LAK gives TiAgNaRb₂Se₄ (C222, orthorhombic) a cell volume per atom of 32.2 Å³ per atom.
rSCAN predicts that PtV (Pm3̄m, cubic) (in the VRu lattice) has a net spin moment of 1.21 μ_B/atom.
TM predicts that Hf3SiO8 (Immm) has a calculated electronic band gap of 2.72 eV.
r²SCAN predicts that Ba2Sr2AsSbCl2 (P2/m) has a cell volume per atom of 36.3 Å³ per atom.
r²SCAN predicts that MoTaC₂ (P6̄, hexagonal) (in the TaNbC₂ lattice) has a mean distance to the closest neighbouring atom of 2.139 Å and a mean Mo-site bond distance (CN = 6) of 2.206 Å.
GGA-PBEsol predicts that SrBaNBr (R3m, rhombohedral) has a cell volume per atom of 25.6 Å³ per atom.
vdW-DF3-opt1 gives PdNa₂ClBr₃ (Amm2, orthorhombic) a cell volume per atom of 26.0 Å³ per atom.
GGA-PBEsol predicts that Rh₆LiSi₄ (P6̄m2, hexagonal) has a formation energy from the elements of -0.81 eV per atom.
GGA-PBEsol predicts that Rb₂SiGeH₆ (Pm, monoclinic) has a cell volume per atom of 17.5 Å³ per atom.
LAK gives TaAgCl₆ (R3̄, rhombohedral) (at p = 0.5 GPa) a calculated electronic band gap of 2.39 eV.
HSE gives FePd7 (Fm-3m) (remark: without LO-TO splitting) a highest phonon wavenumber at q = 0 (without LO–TO splitting) of 239 cm^-1.
GGA-PBEsol predicts that Rh₃Ca₂As (R3̄m, rhombohedral) (+0.5% biaxial strain parallel to (0001)) has a lowest Γ-point phonon frequency excluding acoustic modes (imaginary reported as negative) of 96.27 cm^-1.
HSE03 gives Nb₈TiHf (Cmmm, orthorhombic) (+3% biaxial strain parallel to (010)) a calculated electronic band gap of 0.00 eV.
GGA-PBEsol predicts that Hf₂ZrC₂ (Immm, orthorhombic) has a formation energy from the elements of -0.82 eV per atom.
vdW-DF2 gives CdBaOPo (P6₃mc, hexagonal) (+1.5% biaxial strain parallel to (101̄0)) a calculated electronic band gap of 0.36 eV.
OFR2 gives InCu₃ (Pm3̄m, cubic) (in the Cu₃Al lattice) a calculated electronic band gap of 0.00 eV.
GGA-PBEsol gives In7P2As2Sb3 (I-4m2) a lowest Γ-point phonon frequency excluding acoustic modes (imaginary reported as negative) of 29.49 cm^-1, an average lattice thermal conductivity at 300 K of 7.805 W/m-K and a κl,avg (300 K, no isotope scattering) of 7.825 W/m-K.
PET-OMat-S (machine-learned potential) predicts that Ag₃AuSc₄ (P4/mmm, tetragonal) has a C44 of 41.99 GPa, a Voigt-Reuss-Hill Poisson ratio ν_VRH of 0.369, a polycrystalline longitudinal elastic wave velocity vl of 3.956 km s⁻¹, a transverse elastic wave velocity in the polycrystal of 1.803 km s⁻¹ and an elastic-constant Debye temperature TD of 222.4 K.
PET-MAD-S 1.6 (machine-learned potential) predicts that ScBaTe₂F (P4/mmm, tetragonal) has a lowest Γ-point phonon frequency excluding acoustic modes (imaginary reported as negative) of 54.99 cm^-1, an average lattice thermal conductivity at 300 K of 5.511 W/m-K, a κL (⊥ c, 300 K) of 4.928 W/m-K, a lattice contribution to the c-axis thermal conductivity at 300 K of 6.678 W/m-K and a κl,avg (300 K, no isotope scattering) of 5.590 W/m-K.
vdW-DF-cx predicts that Mo₂WNb₂ (I4/mmm, tetragonal) has a calculated electronic band gap of 0.00 eV.
PBEsol+DMFT predicts that RuPt (P4/mmm) (+3.6% shear strain between [100] and [001]) has a largest long-lived d-shell local moment in the paramagnetic state of 0.247 μ_B, a largest equal-time local magnetic moment of any d shell of 1.618 μ_B and a quasiparticle mass enhancement of 1.202.
PET-OMAD-S (machine-learned potential) predicts that Ga3AlPSb3 (Pmm2) (remark: without LO-TO splitting) has a highest phonon wavenumber at q = 0 (without LO–TO splitting) of 370 cm^-1.
PBEsol+U gives TiMnF₆ (Fm3̄m, cubic) (under uniaxial strain of +1% in the [111] direction) a cell volume per atom of 15.5 Å³ per atom.
DFT-LDA gives AlCd₂PN₄ (Pmn2₁, orthorhombic) a calculated electronic band gap of 1.14 eV.
PBEsol+U gives ZnAgPO₄ (I4̄, tetragonal) (-0.8% biaxial strain parallel to (001)) a strain energy per atom of 0.292 meV per atom and a mean in-plane normal stress in the tension-positive convention of -0.413 GPa.
GGA-PBEsol gives AuScLa₂ (P4mm, tetragonal) a lowest Γ-point phonon frequency excluding acoustic modes (imaginary reported as negative) of 57.86 cm^-1.
MS1 gives Co₃ZnY₂ (R3̄m, rhombohedral) (remark: doubtful: it relaxed to a cell whose proportions differ from the given one's by over 8%) a formation energy from the elements of -0.28 eV per atom.
GGA-PBEsol gives MgLu2Zn (Fm-3m) an elastic-constant Debye temperature TD of 230.7 K.
r²SCAN gives ZnMgHg₄SeTe₅ (Cm, monoclinic) a formation energy from the elements of -0.42 eV per atom.
DFT-LDA predicts that YClI₂ (C2/m, monoclinic) has a cell volume per atom of 37.0 Å³ per atom.
r²SCAN gives AuRbCs₃Br₃ (Amm2, orthorhombic) a cell volume per atom of 47.1 Å³ per atom.
N12 predicts that AlCoIrTa (R3m, rhombohedral) has a max. atomic spin moment ms of 1.220 μ_B.